Calculated properties

## aqueous oxidation of the Si-H bond of Si(OSiH3)(SiH3)2-H (a cluster model of silicon's native oxide) by HO2⁻, 3 further explicit waters, etchant at 1 mol/L, multistep oxidation
ωB97M-V/C-PCM//B3LYP-D4 results
remark: this method missed its lab check
Gibbs energy of the reactant complex relative to the separated reactants (25 °C): 29.2 kJ/mol
Gibbs energy of the intermediate relative to the separated reactants (adduct, 25 °C): -11.2 kJ/mol
Gibbs energy of the product complex relative to the separated reactants (25 °C): -448.6 kJ/mol

## orthorhombic zirconium(IV) oxide [No. 29], Pt_i
DD-RSH-CAM results
remark: a lower state may be missing; spin-orbit coupling matters here, and is left out; less sure for a partly filled d or f shell; this method missed its lab check
transition level above valence band (+4/+2): 2.44 eV
transition level below conduction band (+4/+2): 4.02 eV
transition level above valence band (+2/0): 3.78 eV
transition level below conduction band (+2/0): 2.69 eV

## F-atom loss on electron ionization of gaseous PF2Br (products: PFBr⁺ + F + 2 e⁻)
CCSD(T)//ωB97X-D3(BJ) results
remark: not checked against measurements
thermochemical threshold energy at 0 K: 13.82 eV

## gaseous BMe3(PH3), name: trimethyl(phosphine)boron
ωB97M-V//ωB97X-D3(BJ) results
C 2p share of the orbital emptied by vertical ionization: 56 %
H 1s share of the orbital emptied by vertical ionization: 16 %
B 2p share of the orbital emptied by vertical ionization: 16 %
P 3p share of the orbital emptied by vertical ionization: 6 %
root-mean-square radius of the orbital emptied by vertical ionization: 1.9 Å

## oxygen vacancy (V_O) close to the interface between amorphous Al2O3 and amorphous InGaZn4O7, 0.7 Å into the amorphous Al2O3 from interface 1, at a site bonded to 2 Al + 1 Zn
DFT (r2SCAN) results
remark: one site in one model; one charge is only metastable; includes a wider rearrangement of the stack; not converged with the cell's size; a lower structure may be missing; the same calculation in HSE06 missed its lab check
transition level above valence band of amorphous InGaZn4O7 (+2/+1): 2.95 eV
transition level above valence band of amorphous InGaZn4O7 (+2/0): 2.26 eV

## Au2/4H-SiC(0001):H (one H on each top-layer Si), lowest form found, including any reaction with the surface
rev-vdW-DF2 results
remark: the same calculation in r2SCAN+rVV10 missed its lab check; it reacts with the surface, and a lower structure may well be missing
binding energy per atom against isolated adatoms (positive if bound): 1.05 eV
energy per atom relative to the bulk metal: 1.29 eV
binding energy per atom against free atoms (positive if bound): 2.08 eV

## monoclinic indium gallium zinc oxide [No. 10], W_In-V_Zn associate, Ga and Zn ordered in rows, charge +1, on the In site with 6 O at 2.17 to 2.23 Å
DFT (r2SCAN) results
Bader charge of Zn (one atom 4.3 Å from the defect's centre): 1.33 e
Bader charge of Ga (one atom 4.4 Å from the defect's centre): 1.94 e
Bader charge of Zn (one atom 4.4 Å from the defect's centre): 1.35 e

## thermal ALD of NbSi2 on its own Si-terminated (10-12) face with Nb(N(CH3)2)5 in the first half-cycle and Si2H6 in the second, doses: 10 Pa for 2 s then 100 Pa for 10 s, with 5 s purges
a mean-field microkinetic model on RPBE//rev-vdW-DF2 (worse than guessing on published processes) results
remark: this model missed its lab check; growth from the precursor alone may be false; the model has no sink for the precursor's carbon, so any that stays limits growth; saturation is unsure, as dense layers rebuild the surface; no growth of NbSi2; that may be false, as this functional puts deposition too far uphill
net Nb growth per cycle (100 °C): 0.00 atoms/nm²
net Si growth per cycle (100 °C): 0.00 atoms/nm²
net Nb growth per cycle (200 °C): 0.00 atoms/nm²
net Si growth per cycle (200 °C): 0.00 atoms/nm²
net Nb growth per cycle (300 °C): 0.00 atoms/nm²
net Si growth per cycle (300 °C): 0.00 atoms/nm²

## a-Si4O5N2, one NO molecule, at one cell's lowest site, centred 2.6 Å from the nearest atom of the undisturbed glass, closest contact N to O 2.75 Å
PBE0-D3(BJ) on r2SCAN+rVV10 geometries results
remark: not checked against measurements; a learned potential made the glass; the search can miss sites where the gas takes an electron or reacts
solution energy (from the free gas, negative if bound): -0.21 eV

## clean TiN(100), reaction Mo(NtBu)2(NMe2)2 → Mo(NtBu)2(NMe2)* + NMe2* (Mo(NtBu)2(NMe2)2 = bis(tert-butylimido)bis(dimethylamido)molybdenum) at a full inhibitor layer of pyridine (bound by pyridine → C5H4N* + ½ H2; 4.5 per nm²), less one molecule per cell,, 1.78 nm² cell, gas at 10 Pa
transition-state theory on optB88-vdW//r2SCAN+rVV10 results
remark: not checked against measurements; a product has no bond to the surface, and might desorb; from a constrained structure, not a true saddle; the product can fall back, so it assumes a further step that takes 1 s; with estimated vibrations
log10 of the net rate per site in s⁻¹, ignoring competing reactions (150 °C): -21.6
log10 of the net rate per site in s⁻¹, ignoring competing reactions (250 °C): -21.2
log10 of the net rate per site in s⁻¹, ignoring competing reactions (350 °C): -20.8

## gaseous PCl3⁻, doublet, anion of: phosphorus trichloride
ωB97X-D3(BJ) results
Hirshfeld charge on the P atom: 0.07 e
least positive Hirshfeld charge on one Cl atom: -0.45 e
most positive Hirshfeld charge on one Cl atom: -0.17 e
Hirshfeld spin population on the P atom: 0.78
lowest Hirshfeld spin population on one Cl atom: 0.06
highest Hirshfeld spin population on one Cl atom: 0.11

## initially bare α-quartz SiO2(0001), closed by siloxane bridges, after adsorbing 2.8 HF per nm², 1.44 nm² cell
r2SCAN+rVV10 results
remark: a rebuilt layer, which a real surface needn't reach
shift of the vacuum level from the unmodified surface (against the potential deep in the slab): 0.12 eV

## freestanding 1T-HfS2 monolayer with one S vacancy
hybrid DFT (HSE06) results
remark: a shallow level, mostly set by the cell's size; depends on the cell's size; such values missed their lab check
transition level above valence band (+2/+1): 1.54 eV
transition level below conduction band (+2/+1): 0.64 eV
transition level relative to the vacuum level (+2/+1): -5.51 eV
transition level above valence band (+1/0): 1.91 eV
transition level below conduction band (+1/0): 0.27 eV
transition level relative to the vacuum level (+1/0): -5.15 eV

## a-TiO2 with a surface OH coverage of 4.1 per nm², reaction O-H* + Ru(EtCp)2 → O-Ru(EtCp)* + EtCpH (Ru(EtCp)2 = bis(ethylcyclopentadienyl)ruthenium) at a full inhibitor layer of (dimethylamino)trimethylsilane (bound by SiMe3(NMe2) + H* → SiC3H9* + C2H7N; 3.4 per nm²), less one molecule per cell,, 1.46 nm² cell, gas at 10 Pa
transition-state theory on optB88-vdW//r2SCAN+rVV10 results
remark: not checked against measurements; one patch of a glass that a learned potential made; with estimated vibrations
log10 of the net rate per site in s⁻¹, ignoring competing reactions (150 °C): -11.3
log10 of the net rate per site in s⁻¹, ignoring competing reactions (250 °C): -9.4
log10 of the net rate per site in s⁻¹, ignoring competing reactions (350 °C): -8.1

## Si0.5Ge0.5(100)-(2×1), one H per dimer atom, with 1.6 H per nm² then replaced by Cl, removal of one surface atom as SiCl(g), 1.23 nm² cell
rev-vdW-DF2//r2SCAN+rVV10 results
remark: not checked against measurements; an upper bound; one random arrangement of the alloy
removal energy (at the easiest site found, with any ligands taken from the surface): 5.14 eV

## HCO(ads) → CH(ads) + O(ads) on the Ir(211) surface
harmonic transition-state theory on optB88-vdW//rev-vdW-DF2 results
remark: the same calculation in rev-vdW-DF2 missed its lab check on barriers
log10 of the forward rate constant in s⁻¹ (200 °C): 0.8
log10 of the forward rate constant in s⁻¹ (300 °C): 2.8
log10 of the forward rate constant in s⁻¹ (400 °C): 4.2
log10 of the backward rate constant in s⁻¹ (300 °C, per site at unit coverages): -0.2

## the reaction HBr* + O* → OH* + Br* on Mo(321)
rev-vdW-DF2 results
remark: this method missed its lab check
activation barrier from the separately adsorbed reactants: 0.09 eV

## polar orthorhombic (space group No. 29) HfO2 co-substituted with La (6.25% of cation sites) and Sc (6.25% of cation sites) plus compensating O-site vacancies (3.12% of O sites), stress-free, one quasi-random Hf28La2Sc2O62 cell, uniform polarization reversal with the polar and spacer layers swapping roles
DFT-PBEsol results
remark: the same calculation in r2SCAN+rVV10 missed its lab check; real films switch at far lower fields
intrinsic coercive field from the path's steepest slope (forward): 11.8 MV/cm
intrinsic coercive field from the path's steepest slope (backward): 10.0 MV/cm

## uncovered W(100) substrate, one impact of a neutral 15 eV He atom, incident along the normal, on a line that passes 1.63 Å from W at the top and 1.06 Å from W 1.5 Å below the top, slab at 0 K, depths below the host's highest atom, negative above it
r2SCAN molecular dynamics results
remark: one trajectory, not a mean
kinetic energy of the projectile (at 16.3 fs): 5.88 eV
kinetic energy of the projectile (at 20 fs): 7.29 eV
kinetic energy of the projectile (at 23.6 fs): 1.40 eV
kinetic energy of the projectile (at 32.7 fs): 3.08 eV
kinetic energy of the projectile (at 69 fs): 1.65 eV
kinetic energy of the projectile (at 100.7 fs): 3.73 eV

## third intermediate in the aqueous cleavage of the Si-N bond of Si(NH2)2F-NHSiH3 (a cluster model of silicon nitride) by water (helped by H2SO4), 3 further explicit waters, etchant at 1 mol/L, its parts already together, associative path; at this point: adduct
B3LYP-D4/C-PCM results
Si-N distance (bond to the leaving group): 1.759 Å

## gaseous HfCpH2, name: (cyclopentadienyl)dihydridohafnium
binary-encounter-Bethe (BEB) theory on Hartree-Fock orbitals with an ωB97M-V threshold results
remark: not checked against measurements; Hartree-Fock's electronic state may differ from DFT's
peak total electron-impact ionization cross section: 16.3 Å²
electron energy at the peak of the ionization cross section: 68 eV

## orthorhombic Pd3P [No. 62]
optB88-vdW//rev-vdW-DF2 results
remark: not checked against measurements; counts from a falsely ferromagnetic state of an element
harmonic free energy of formation at 200 °C (from solid Pd and black phosphorus): -0.443 eV/atom
harmonic free energy of formation at 300 °C (from solid Pd and black phosphorus): -0.446 eV/atom
harmonic free energy of formation at 400 °C (from solid Pd and black phosphorus): -0.450 eV/atom

## a-Al2O3 with a surface OH coverage of 7.2 per nm², isopropoxodimethylaluminium adsorbed on a full inhibitor layer of aniline (bound by aniline + OH* → C6H6N* + H2O; 4.5 per nm²), less one molecule per cell,, 1.11 nm² cell
HSE06-D3(BJ)//r2SCAN+rVV10 results
remark: not checked against measurements; one patch of a glass that a learned potential made; the slab has a lower form
molecular adsorption energy (negative if bound): -1.06 eV

## solid Zn(C11H22N2OPS)2 (C11H22N2OPS has SMILES CC(C)P([S-])(=NC(=O)N1CCCC1)C(C)C), molecular crystal, space group P-1, 2 formula units per primitive cell
rev-vdW-DF2 results
remark: this method missed its lab check on differences between like compounds; probably too high, as the crystal has no thermal expansion or disorder; a very soft mode may overstate the entropy and pressure
sublimation entropy at 298 K and 1 bar: 325 J/(mol K)